DFT results

Compound, Symmetry, Case, Functional, Remark, Result
ordered In0.5Ga1.5PBi, "Amm2, No. 38", -, GAM, -, formation energy 0.03 eV per atom
ordered Sr0.5Ca0.5HfN2, "P4mm, No. 99", +1.6% biaxial strain in the (001) plane, LDA, -, calculated energy gap 1.46 eV
CdMgSTe, Pmm2, "-2.25% biaxial strain in the (100) plane, other dimensions held", PBEsol, -, E_strained − E_unstrained 10.06 meV/atom; mean biaxial stress (tension positive) -2.646 GPa
ordered TiMoS2.5Te1.5, "P3m1, No. 156", +1.5% uniaxial strain along [1-100], rVV10, without LO-TO splitting, maximum zone-center phonon frequency (no LO-TO splitting) 402 cm⁻¹
F6He2MgTi, "Fm-3m, No. 225", -, PBEsol, -, calculated energy gap 4.62 eV
rutile tin(IV) oxide, "P42/mnm, No. 136", +3% shear strain between [001] and [110], rigid-ion Morse (force field), -, E_strained − E_unstrained 4.217 meV/atom; τ 3.763 GPa
H4PtSr, "Immm, No. 71", -, r2SCAN, -, static dielectric constant 11.4
Al4RhZn, "I41/amd, No. 141", -, PBEsol, without LO-TO splitting, maximum zone-center phonon frequency (no LO-TO splitting) 344 cm⁻¹